When ZnAsS₃ (C2/m, #12) is calculated with r2SCAN+D3(BJ), the crystallographic density Dx is 3.801 g/cm3, the average distance from each atom to its closest neighbor is 2.236 Å, the a is 6.065 Å, the unit-cell parameter b is 10.52 Å, the unit cell dimension c is 6.793 Å and the lattice angle β of the conventional cell is 107.5 °.